Simulation summary

## L12 PdCu3 (space group Pm-3m, cubic), Pm-3m starting model
DFT-PBEsol results
N(E) within ~0.2 eV of EF: 0.387 states/eV per atom

## TiMo3 (space group R-3m, rhombohedral)
DFT (r2SCAN) results
N(E) within ~0.2 eV of EF: 0.755 states/eV per atom
average electron speed at the Fermi level: 5.576 10⁵ m/s

## rocksalt HfC (space group Fm-3m, cubic)
optB86b-vdW results
N(E) within ~0.2 eV of EF: 0.140 states/eV per atom

## beta-LiAl, at a pressure of 2.5 GPa
DFT-PBE results
N(E) within ~0.2 eV of EF: 0.171 states/eV per atom
average electron speed at the Fermi level: 5.427 10⁵ m/s

## rocksalt InSb (space group Fm-3m, cubic), [111] axis strained uniaxially by -0.5%
PW91 results
remark: doubtful: the k-mesh, or the interpolation on it, may be too coarse
N(E) within ~0.2 eV of EF: 0.622 states/eV per atom
average electron speed at the Fermi level: 9.967 10⁵ m/s

## ordered GaSb0.5PAs0.5 (space group Imm2, orthorhombic)
DFT-PBEsol results
N(E) within ~0.2 eV of EF: 0.156 states/eV per atom
GH: 26.07 GPa
Young's modulus (Voigt–Reuss–Hill average): 66.69 GPa

## ordered TiS0.5Se1.5 (space group P3m1, trigonal), same cell size and shape as Mo2SSe3
rev-vdW-DF2 results
N(E) within ~0.2 eV of EF: 0.298 states/eV per atom

## HfMoSe2Te2, 2D sheet
DFT (r2SCAN) results
N(E) within ~0.2 eV of EF: 0.541 states/eV per atom